{"compound": "Si-for-Ni substitution in amorphous Ni50Ta50", "system": "site average", "method": "DFT-r2SCAN", "remark": "this method missed its lab check; a learned potential made the glass; only 2 sites gave a value; sites were chosen for an easy hop of the host's atom", "Q − Q_self for the vacancy hop, with Ni as the self-diffusing atom (barrier difference less binding) [eV]": 0.01}